| crystal | space group | experimental value | functional | calculated least direct gap with spin-orbit coupling [eV] |
|---|---|---|---|---|
| hexagonal TlAs4O6I | #191 | - | r2SCAN+rVV10 | 3.55 |
| orthorhombic bismuth trioxide (Bi2O3) | #43 | Bi2O3 (β, tetragonal, P-421c): band gap 2.58 eV | DFT (r2SCAN) | 2.20 |
| monoclinic Y(IO3)3 | #14 | - | DFT (r2SCAN) | 3.99 |
| orthorhombic YAgSnS3 | #62 | - | DFT (r2SCAN) | 1.57 |
| trigonal CsTlHgBr6 | #149 | - | r2SCAN+rVV10 | 1.81 |
| orthorhombic BaSrZnTe3 | #62 | - | r2SCAN+rVV10 | 1.54 |
| Tl2TiCl2F4 | C2/m | - | DFT (r2SCAN) | 2.93 |
| orthorhombic antimony(III) phosphate (SbPO4) | #62 | - | r2SCAN+rVV10 | 4.54 |